First-principles data

compound & space group & system & method & result \\
\hline
lithium iron(III) pyrophosphate & P2₁ & 600 K & r2SCAN+U & lattice thermal conductivity (a) 2.4 W/(m K); lattice thermal conductivity (b) 2.0 W/(m K); lattice thermal conductivity (c) 2.3 W/(m K) \\
CuScOS & P4/nmm & - & r²SCAN & rms displacement at 298 K (Cu, c) 0.172 Å; rms displacement at 298 K (Cu, perpendicular to c) 0.131 Å; rms displacement at 298 K (Sc, c) 0.086 Å; rms displacement at 298 K (Sc, perpendicular to c) 0.085 Å; rms displacement at 298 K (O, c) 0.095 Å; rms displacement at 298 K (O, perpendicular to c) 0.076 Å \\
ordered MoSe₁.₅S₀.₅ & P3m1 & - & r²SCAN & Frohlich mass (hole) 0.92 m_e; Frohlich mass (electron) 1.0 m_e \\
SrCuP₂O₇ & P2₁/c & - & r²SCAN & rms displacement at 298 K (Sr, a) 0.084 Å; rms displacement at 298 K (Sr, b) 0.090 Å; rms displacement at 298 K (Sr, c) 0.091 Å; rms displacement at 298 K (Cu, a) 0.095 Å; rms displacement at 298 K (Cu, b) 0.073 Å; rms displacement at 298 K (Cu, c) 0.076 Å \\
B2 nickel beryllide & - & - & r²SCAN & highest mode slope 3.9 cm-1/GPa; highest mode Gruneisen parameter 1.54; least Gruneisen parameter of modes from 50 cm-1 1.54; bulk modulus 197 GPa \\
CaSeF₆ & R3̄ & mobile holes (h⁺) & HSE06 with spin–orbit coupling & highest power factor over relaxation time (300 K) 16 ×10¹⁰ W/(m K² s); highest power factor over relaxation time (600 K) 18 ×10¹⁰ W/(m K² s); highest power factor over relaxation time (900 K) 15 ×10¹⁰ W/(m K² s) \\
Ag3RhF6 & C2/m & - & r²SCAN & energy above hull 0.0 meV/atom; cohesive energy 3.39 eV/atom; density 6.51 g/cm³ \\
InRhF6 & R-3 & - & r²SCAN & strongest infrared line 529 cm-1; strongest infrared line's intensity 1076 km/mol; total infrared intensity 2138 km/mol; highest polar longitudinal frequency 624 cm-1 \\